Calculated properties

Crystal	Space group	Case	Theory	Remark	300 K lattice thermal conductivity k⊥c [W/mK]	Lattice thermal conductivity along the c axis at 300 K [W/mK]
4H-SiC	P63mc	Cd on Si's site, 4H polytype, hexagonal (h) Si site, charge +1, 3 unpaired electrons, no free-carrier scattering, 1e20 defects/cm³	r²SCAN + T-matrix and Boltzmann transport	this method missed its lab check on dopants that give free carriers; the defect's scattering is probably a little low; leaves out scattering by the defect's spin or reorientation	162	143